Calculated properties

wurtzite aluminium nitride (space group P63mc, No. 186), defect pair of a beryllium atom occupying an aluminum lattice site and a zirconium atom occupying an aluminum lattice site (Be(Al)–Zr(Al)), defect charge +1, C1 point symmetry | r²SCAN | mean Be–N distance (defect Be to 3 N neighbours): 1.707 Å | total spin magnetic moment: 1 μB